Simulation summary

GdMnSi (P4/nmm, #129), neutral vacancy on the Si sublattice (VSi), 24-atom cell, from the pure elements by PBEsol -> formation energy 3.83 eV
VRu₂Zn (Fm3̄m, #225), neutral vacancy on the vanadium sublattice (v_V), 32-atom cell, from the pure elements by N12 (remark: doubtful: it includes the strain energy of another functional's geometry) -> formation energy 4.09 eV
Ru2Ni5Ge2Si2 (P3m1), neutral Ni vacancy (next to 3 Ge, 5 Ni, 3 Ru and 3 Si), 33-atom cell, from the pure elements by PET-OMat-S (machine-learned potential) -> formation energy 1.21 eV
LaCuGa (P31m), neutral H interstitial, 27-atom cell, from the pure elements by PBEsol -> formation energy -0.41 eV
Ge₆C (R3m, #160), neutral C interstitial (Cᵢ), 42-atom cell, C-rich by optB88-vdW (remark: doubtful: it includes the strain energy of another functional's geometry) -> formation energy 1.29 eV
CaCuW2O8 (P-1), neutral H interstitial, 36-atom cell, from the pure elements by PBEsol -> formation energy -1.02 eV
Y₈Si₃PTe₄ (R3̄m, #166), neutral Si interstitial (Siᵢ), 32-atom cell, from the pure elements by LDA (remark: doubtful: it includes the strain energy of another functional's geometry) -> formation energy 1.58 eV
In₅GaP₄Sb₂ (C222, #21), neutral In-on-P antisite defect (InP), 24-atom cell, from the pure elements by HSE06 (remark: doubtful: it includes the strain energy of another functional's geometry) -> formation energy 2.44 eV
MgHfPd2 (P63/mmc), neutral Pd-on-Mg antisite, 32-atom cell, from the pure elements by HSE06 (remark: doubtful: it includes the strain energy of another functional's geometry) -> formation energy 0.05 eV
Ca₂Pd₂Cu₄P₅ (I4/mmm, #139), neutral vacancy on the Pd sublattice (VPd), 26-atom cell, from the pure elements by PET-MAD-S 1.6 (machine-learned potential) -> formation energy 0.89 eV
GaAl₇P₇As (Cm, #8), neutral vacancy on the P sublattice (VP) (site 7 of 7), 32-atom cell, from the pure elements by PET-OMAD-S+D3(BJ) (machine-learned potential) -> formation energy 3.43 eV
Cs₂IrClBr₅ (I4mm, #107), neutral vacancy on the Br sublattice (VBr) (site 1 of 2), 36-atom cell, from the pure elements by PBEsol -> formation energy 1.48 eV
In₆P₂As₃Sb (P4̄m2, #115), neutral Sb-on-As antisite defect (SbAs) (site 2 of 2), 24-atom cell, from the pure elements by r²SCAN+rVV10 -> formation energy 0.54 eV
Ge₅S₂SeTe₂ (P1, #1), neutral Ge-on-Se antisite defect (GeSe), 50-atom cell, from the pure elements by MACE-MPA-0 (machine-learned potential) -> formation energy 1.42 eV
Y2CoZn (Fm-3m), neutral Zn-on-Y antisite, 32-atom cell, from the pure elements by PET-OMat-S (machine-learned potential) -> formation energy 1.08 eV
Mg₇Au₂In (I4/mmm, #139), neutral vacancy on the Mg sublattice (VMg) (2-fold site), 50-atom cell, from the pure elements by r2SCAN (remark: doubtful: a label or description may not fit the structure that was computed) -> formation energy 1.13 eV